DFT results

compound & space group & method & work function [eV] & experiment \\
\hline
CrB-type tantalum monoboride(041) slab & - & DFT-PBEsol & 4.65 & TaB (Cmcm): work function = 2.9 eV \\
TaPt5Si(112) slab & P4/mmm, #123 & DFT-r2SCAN & 5.24 & - \\
Ba5Ga2(211) slab & Ibam, #72 & r2SCAN+rVV10 & 2.19 & - \\
ScMg2Si2(101) slab & P4/mbm, #127 & DFT-r2SCAN & 3.95 & - \\